diamond cubic Si [Fd-3m], interstitial Si, charge +1, spin 1/2, about C3v symmetry, nucleus: Si with 4 Si at 2.35 to 2.37 Å, 4.49 Å from the atom with the most spin, mean of 3 alike by PBEsol on HSE06 geometries (remark: this charge is never the stable one) => net spin on the atom (in its Voronoi cell) 0.021 electrons
4H-SiC [P63mc, No. 186], vacancy-P pair (V_{C}–P_{C}), 4H polytype, charge +2, spin 1/2, on the quasi-cubic site of C and the quasi-cubic site of C, about C1 symmetry, nucleus: Si with 2 C at 1.87 Å, 1 P at 2.21 Å and 1 Si at 2.63 Å, 3.23 Å from the atom with the most spin by PBEsol on HSE06 geometries => net spin on the atom (in its Voronoi cell) 0.127 electrons